Formula; Space group; Case; Functional; Remark; Result
As₂Fe₃; P3̄m1; with the lattice vectors of Ru₃As₂; HSE06 hybrid DFT; "doubtful; without LO-TO splitting"; highest Γ-point phonon frequency 273 cm-1
Nb4AuC2S; P-6m2; -; DFT (PBEsol); -; ΔEf -0.73 eV atom⁻¹